We ran DD-PBE0 on HSE06 geometries on a defect pair of a tin atom occupying a gallium lattice site and the oxygen self-interstitial in β-Ga2O3 [C2/m] (charge 0, spin 1/2, on the Ga site with 6 O at a mean 2.00 Å, about C1 symmetry) (remark: this charge is never the stable one) and found that its total spin population on the Ga atoms is -0.02 electrons, its total spin population on the O atoms is 1.03 electrons and its total spin population on the Sn atoms is -0.01 electrons. When a defect pair of a silicon atom occupying a gallium lattice site and a gallium vacancy in GaP (charge +1, spin 3/2, about Cs symmetry) is calculated with DD-PBE0 on HSE06 geometries (remark: the ground state is unsure), the total spin population on the Ga atoms is 0.25 electrons, the total spin population on the P atoms is 2.73 electrons and the total spin population on the Si atoms is 0.02 electrons.